AgAuAs2Te2 [Cc], native silver interstitial / r2SCAN+rVV10 / volume that one added Ag atom takes up 11.8 Å³ / change of the cell's net moment with one Ag atom added 0.00 μB